DFT results

Ca3Bi2Te6 (R-3m)
functional: r²SCAN+rVV10
E$_{form}$: -1.16 eV per atom